r2SCAN+U predicts that BaCr2(P2O7)2 [P-1] has a number of 5p electrons per barium atom in filled states of 6.0, a centre of gravity of the occupied Ba 5p states with respect to the top of the valence band of -11.04 eV, a number of 3d electrons per chromium atom in filled states of 4.0, a centre of gravity of the occupied Cr 3d states with respect to the top of the valence band of -2.12 eV, a number of 3p electrons per phosphorus atom in filled states of 1.1 and a centre of gravity of the occupied P 3p states with respect to the top of the valence band of -5.97 eV.
r2SCAN+rVV10 gives Ba2RhZnN [P4/mmm] an electric field gradient Vzz at Zn of -3.88 ×10²¹ V/m², a Zn quadrupolar asymmetry parameter ηQ of 0.00, a magnitude of the Zn quadrupole coupling constant of 11.5 MHz, a highest zero-field quadrupole resonance frequency of the Zn nuclei of 3.44 MHz, an electric field gradient Vzz at N of -3.99 ×10²¹ V/m² and a N quadrupolar asymmetry parameter ηQ of 0.00.
r2SCAN+rVV10 predicts that Ca2SnI6 [P-31m] has a Bader partial charge averaged over Ca sites of 1.52 e, a Bader partial charge averaged over Sn sites of 0.97 e and a Bader partial charge averaged over I sites of -0.67 e.
DFT-r2SCAN gives Ta5W4Cu [P4/mmm] an electric field gradient Vzz at Cu of -1.27 ×10²¹ V/m², a Cu quadrupolar asymmetry parameter ηQ of 0.00, a magnitude of the Cu quadrupole coupling constant of 6.75 MHz and a highest zero-field quadrupole resonance frequency of the Cu nuclei of 3.37 MHz.
r2SCAN+U gives Cs2NpBr5Cl [I4mm] a net magnetization of 0.00 Bohr magnetons per atom.
DFT-r2SCAN predicts that Sc2Ir3PtSi4 [P-4m2] has a reflectivity (450 nm) of 41 %, a reflectivity (550 nm) of 45 %, a reflectivity (633 nm) of 54 % and a reflectivity (650 nm) of 56 %.
r2SCAN+rVV10 shifted to the HSE06 gap predicts that Na2Sc2PaSe6 [C2/m] has a calculated absorption onset relative to the band gap of 0.04 eV, a photon energy hν at the 10 per micron onset of direct absorption of 3.98 eV, a linear absorption coefficient (direct transitions, 589 nm) of 8.2 per μm and a maximum theoretical PV efficiency for a 0.5-micrometer-thick absorber (direct absorption only) of 23.3 %.
DFT-r2SCAN predicts that Ac3ScP2N6 [P-3m1] has an average Bader volume of Sc of 8.5 Å^3, an average Bader volume of Ac of 22.3 Å^3, an average Bader volume of P of 13.7 Å^3 and an average Bader volume of N of 14.3 Å^3.
DFT-r2SCAN predicts that HfNiRhGa [F-43m] has a reflectivity (450 nm) of 46 %, a reflectivity (550 nm) of 38 %, a reflectivity (633 nm) of 41 % and a reflectivity (650 nm) of 41 %.
DFT-r2SCAN predicts that Ta4W3Pd [Pmmm] has a Re(ε) at 633 nm of -5.4 and an ε″(633 nm) of 30.
r2SCAN+rVV10 gives C10H24N2O4 [C2/m] a ΔE_hull of 57 meV per atom, an E_coh of 4.27 eV atom⁻¹ and a theoretical density of 1.17 g/cm³.
DFT-r2SCAN predicts that HfZr3N [Cm] has a stiffness coefficient c11 of 239 GPa, a stiffness coefficient c12 of 92.4 GPa, a stiffness coefficient c13 of 57.6 GPa, a stiffness coefficient c22 of 207 GPa, a stiffness coefficient c23 of 100 GPa and a stiffness coefficient c33 of 199 GPa.
r2SCAN+rVV10 predicts that SrCa2MgBr8 [P2/m] has a ΔE_hull of 40 meV per atom, an E_coh of 3.81 eV atom⁻¹ and a theoretical density of 3.64 g/cm³.
DFT-HSE06 predicts that Rb2PbPu3O12 [R-3m] has a calculated Eg of 2.77 eV.
DFT-r2SCAN gives Mn3CP [Cmcm] a DOS at the Fermi level of 0.42 per eV per atom.
DFT-r2SCAN predicts that V3PdC [C2/m] has an ωp of 2.02 eV, a root-mean-square Fermi velocity of 1.58 ×10⁵ m/s, a ρ0λ product of 20.8 ×10⁻¹⁶ Ω m², a smallest principal plasma frequency of 1.63 eV, a ħω_p (max) of 2.47 eV and a ρ × λ (best axis) of 15.3 ×10⁻¹⁶ Ω m².